Calculated properties

Compound & Symmetry & Theory & Remark & Energy of mixing ΔE_mix (reference states: Sn2CdS3 and Sn2CdTe3, both in space group I4/mmm) [meV atom⁻¹] \\
\hline
Sn4Cd2Te5S & Cmmm & optB86b-vdW & doubtful: it includes the strain energy of another functional's geometry & 26.81 \\
Sn4Cd2Te3S3 & Amm2 & HSE06 hybrid DFT & doubtful: the cell and its end members may not have kept one structure & 66.05 \\
Sn2CdTeS2 & Cmcm & r2SCAN+SOC & doubtful: the cell and its end members may not have kept one structure & 57.93 \\